- VAu2Ag6 (C2/m): optPBE-vdW (remark: not the ground state) net magnetization 0.30 μB/atom
- Ti6SiGe5 (C2): SevenNet-l3i5 (machine-learned potential) cell volume per atom 16.0 Å^3/atom
- NbWB2 (Amm2): OFR2 cell volume per atom 10.8 Å^3/atom
- CsCuF3 (P4/mbm): r²SCAN theoretical energy gap 0.83 eV
- SrAg2SnS3Se (P1): r²SCAN unit-cell edge length a 6.345 Å, lattice parameter b 6.384 Å, unit cell dimension c 6.395 Å, ρ 4.991 g cm⁻³, mean NN distance 2.538 Å
- Sc2C (P-3m1): GGA-PBEsol theoretical energy gap 0.00 eV
- GaCoF6 (R-3), -0.75% uniaxial strain along [0001]: PBEsol+DMFT highest long-lived on-site d-electron moment in the paramagnetic (PM) phase 3.819 Bohr magnetons, highest instantaneous on-site magnetic moment of the d electrons 3.840 Bohr magnetons
- C18H10Br2O2S2 (P2_1/c): r2SCAN+D3(BJ) cell volume per atom 11.6 Å^3/atom
- Zn2Si2As3P (C2): evGW0@r2SCAN theoretical minimum direct band gap 1.741 eV
- Rb2KCu3As2 (R-3m): HSE12 strong-absorption onset (α = 10 μm⁻¹) 2.678 eV, R(589 nm) 23.32 %, RI at 589 nm 2.868, k (589 nm) 0.000, RI at 193 nm 1.710, k (193 nm) 1.554
- Fr2TeCl6 (Fm-3m): GGA-PBEsol C44 6.85 GPa, median energy of optical transitions 6.482 eV, Voigt-Reuss-Hill Poisson ratio ν_VRH 0.269, polycrystalline longitudinal sound velocity 2.047 km s⁻¹, transverse wave speed c_T in a polycrystalline solid 1.151 km s⁻¹, θ_D^el 119.3 K
- YNi3Si2 (P6/mmm), on the lattice of YRh3Si2: DFT-LDA theoretical energy gap 0.00 eV
- VMo2PtTe8 (P2/m): rev-vdW-DF2+SOC net magnetization 0.13 μB/atom
- Zr2NiAu (Pmc2_1): r²SCAN unit-cell edge length a 4.240 Å, lattice parameter b 5.504 Å, unit cell dimension c 6.360 Å, ρ 9.802 g cm⁻³, mean NN distance 2.685 Å
- Li4UO5 (I4/m), +0.75% biaxial strain in the (001) plane: r²SCAN wavenumber of the lowest-lying optical phonon at the Brillouin zone centre (negative if imaginary) 165.7 cm⁻¹, relative permittivity ε_r (electronic contribution, averaged over directions) 3.952, orientationally averaged refractive index in the long-wavelength limit 1.988, birefringence Δn (n_e − n_o) 0.062
- Au4SnSb (P4mm): GGA-PBEsol wavenumber of the lowest-lying optical phonon at the Brillouin zone centre (negative if imaginary) 33.83 cm⁻¹